DFT results

r2SCAN shifted to the HSE06 gap predicts that orthorhombic Ca2GaO5Rh (space group Cmc2_1) has a static refractive index n(0) of 2.11, an electronic contribution to the dielectric constant of 4.45, an index of refraction at 589 nm of 2.18, an optical birefringence (λ → ∞) of 0.156, a birefringence at 589 nm of 0.189 and an Abbe value of 20.
r2SCAN+U shifted to the HSE06 gap predicts that monoclinic FeMnO12V4 (space group C2) has a static refractive index n(0) of 2.23, an electronic contribution to the dielectric constant of 4.96, an index of refraction at 589 nm of 2.46, an optical birefringence (λ → ∞) of 0.187, a birefringence at 589 nm of 0.371 and an energy at which direct absorption first reaches 1 per micrometre of 1.96 eV.
r2SCAN+rVV10 shifted to the HSE06 gap predicts that C16H24B2P2 (space group P-1) has a static refractive index n(0) of 1.76, an electronic contribution to the dielectric constant of 3.09, an index of refraction at 589 nm of 1.79, an optical birefringence (λ → ∞) of 0.258, a birefringence at 589 nm of 0.288 and an Abbe value of 29.
r2SCAN+rVV10 shifted to the HSE06 gap gives cubic AgCl6Fr2In (space group Fm-3m) a static refractive index n(0) of 1.87, an electronic contribution to the dielectric constant of 3.49, an index of refraction at 589 nm of 1.92, an energy at which direct absorption first reaches 1 per micrometre of 3.14 eV, a calculated energy difference ΔE (absorption onset minus band gap) of 0.75 eV and an energy at which direct absorption first reaches 10 per micrometre of 4.23 eV.
r2SCAN shifted to the HSE06 gap gives rhombohedral ordered Na0.5Li0.5CaF3 (space group R3) a static refractive index n(0) of 1.40, an electronic contribution to the dielectric constant of 1.97, an index of refraction at 589 nm of 1.41, an optical birefringence (λ → ∞) of 0.006, a birefringence at 589 nm of 0.006 and an Abbe value of 100.
r2SCAN+rVV10 shifted to the HSE06 gap gives orthorhombic IO2Ta (space group Cmcm) a static refractive index n(0) of 2.46, an electronic contribution to the dielectric constant of 6.03, an index of refraction at 589 nm of 2.93, an optical birefringence (λ → ∞) of 0.010, a birefringence at 589 nm of 0.294 and an energy at which direct absorption first reaches 1 per micrometre of 2.02 eV.
r2SCAN shifted to the HSE06 gap predicts that rhombohedral H6PtRa (space group R-3m) has a static refractive index n(0) of 2.01, an electronic contribution to the dielectric constant of 4.06, an index of refraction at 589 nm of 2.08, an optical birefringence (λ → ∞) of 0.000, a birefringence at 589 nm of 0.000 and an Abbe value of 22.
r2SCAN shifted to the HSE06 gap predicts that monoclinic Li5O5Ru (space group C2/m) has a static refractive index n(0) of 2.20, an electronic contribution to the dielectric constant of 4.84, an index of refraction at 589 nm of 2.38, an optical birefringence (λ → ∞) of 0.213, a birefringence at 589 nm of 0.362 and an Abbe value of 6.7.
r2SCAN+U shifted to the HSE06 gap gives Y2CoTiO6 (space group P21/c) a static refractive index n(0) of 2.15, an electronic contribution to the dielectric constant of 4.61, an index of refraction at 589 nm of 2.21, an optical birefringence (λ → ∞) of 0.059, a birefringence at 589 nm of 0.070 and an Abbe value of 25.
r2SCAN+U shifted to the HSE06 gap gives Ba2NiTe4O10Cl2 (space group P-1) a static refractive index n(0) of 1.93, an electronic contribution to the dielectric constant of 3.73, an index of refraction at 589 nm of 1.98, an optical birefringence (λ → ∞) of 0.150, a birefringence at 589 nm of 0.167 and an Abbe value of 29.
r2SCAN shifted to the HSE06 gap+SOC gives rhombohedral I6KLi2Sb (space group R-3) a static refractive index n(0) of 2.21, an electronic contribution to the dielectric constant of 4.87, an index of refraction at 589 nm of 2.42, an optical birefringence (λ → ∞) of 0.086, a birefringence at 589 nm of 0.132 and an Abbe value of 5.9.
r2SCAN+rVV10 shifted to the HSE06 gap gives orthorhombic CsLiNpSe3 (space group Cmcm) a static refractive index n(0) of 2.31, an electronic contribution to the dielectric constant of 5.35, an index of refraction at 589 nm of 2.61, an optical birefringence (λ → ∞) of 0.255, a birefringence at 589 nm of 0.496 and an energy at which direct absorption first reaches 1 per micrometre of 2.15 eV.
r2SCAN+U shifted to the HSE06 gap predicts that monoclinic LaO12Ti6 (space group Cm) has a static refractive index n(0) of 2.71, an electronic contribution to the dielectric constant of 7.35, an index of refraction at 589 nm of 1.82, an optical birefringence (λ → ∞) of 0.512, a birefringence at 589 nm of 0.579 and an energy at which direct absorption first reaches 1 per micrometre of 1.23 eV.
r2SCAN+rVV10 shifted to the HSE06 gap predicts that triclinic C11H12BrClN2O2 (space group P-1) has a static refractive index n(0) of 1.77, an electronic contribution to the dielectric constant of 3.15, an index of refraction at 589 nm of 1.83, an optical birefringence (λ → ∞) of 0.366, a birefringence at 589 nm of 0.429 and an Abbe value of 19.
r2SCAN shifted to the HSE06 gap gives orthorhombic Cs2N12Zn (space group Pca2_1) a static refractive index n(0) of 1.76, an electronic contribution to the dielectric constant of 3.11, an index of refraction at 589 nm of 1.80, an optical birefringence (λ → ∞) of 0.351, a birefringence at 589 nm of 0.384 and an Abbe value of 27.
r2SCAN shifted to the HSE06 gap gives cubic K2O6PuTl (space group Fm-3m) a static refractive index n(0) of 2.36, an electronic contribution to the dielectric constant of 5.57, an index of refraction at 589 nm of 2.61, an energy at which direct absorption first reaches 1 per micrometre of 2.46 eV, a calculated energy difference ΔE (absorption onset minus band gap) of 0.36 eV and an energy at which direct absorption first reaches 10 per micrometre of 2.91 eV.